Simulation summary

Q: What does DFT-PBEsol give for rhombohedral Zn4MgS4Se in R3m (-1.2% (0001) biaxial strain)?
A: The volume per atom is 20.2 A^3/atom.

Q: What does DFT-PBE give for monoclinic CrInNa2O4 in C2/m (+1.5% (001) biaxial strain)?
A: The length of lattice vector a is 11.18 Å, the unit-cell parameter b is 3.199 Å, the lattice constant c is 5.450 Å, the D_calc is 4.785 g/cm^3, the average nearest-neighbor distance ⟨dNN⟩ is 2.159 Å and the shortest center-to-vertex distance in the Cr coordination polyhedron is 2.059 Å.

Task: estimate the DFT-PBEsol result for Ba8As4OH2 in I4/mmm.
Answer: Debye temperature (elastic) 209.2 K

Q: What does MACE-MPA-0+D3(BJ) (machine-learned potential) give for trigonal AlGaInSb3 in P3m1 (applied [1-100]–[0001] shear of +4.5%)?
A: The energy relative to the unstrained structure is 3.688 meV atom⁻¹ and the shear stress is 0.860 GPa.

Q: What does DFT-PBE give for orthorhombic NiPdPtFe3 in Amm2 (uniaxial strain ∥ [100]: -0.8%)?
A: The volume per atom is 13.1 A^3/atom.

Task: estimate the DFT-PBE result for monoclinic SnCO4 in C2/m.
Answer: volume per atom 13.9 A^3/atom

Task: estimate the GW (G0W0 from PBE) result for SrTiO3 in Amm2 (-0.8% uniaxial strain along [100]) (remark: doubtful: the cell may not be fully relaxed).
Answer: theoretical direct gap Eg,dir 3.926 eV
Experimentally, unstrained SrTiO3 (cubic perovskite) has a smallest direct gap of 3.75 eV (Γ-Γ).

Q: What does GFN1-xTB (tight binding) give for trigonal GeSi5 in P31m?
A: The lowest zone-center optical phonon frequency (negative if imaginary) is 79.86 cm^-1.

Q: What does DFT-PBE give for a two-dimensional (2D) nanosheet of BiSb3S6?
A: The average nearest-neighbor distance ⟨dNN⟩ is 2.582 Å, the thickness d from the bottommost to the topmost atom is 6.599 Å, the length of lattice vector a is 3.915 Å, the unit-cell parameter b is 7.242 Å and the S-site bond distance averaged over the first neighbor shell is 2.855 Å.

Q: What does PET-OMat-S (machine-learned potential) give for monoclinic Hg2Li3SbO6 in C2/m (remark: without LO-TO splitting)?
A: The highest-frequency Γ mode without LO–TO splitting is 567 cm^-1.

Task: estimate the DFT-PBE result for trigonal NbSiC2 in P3m1.
Answer: N(E) within ~0.2 eV of EF 0.246 states/eV per atom

Task: estimate the revTPSS result for orthorhombic Hg3SiTe in Pmmm (remark: doubtful).
Answer: N(E) within ~0.2 eV of EF 0.279 states/eV per atom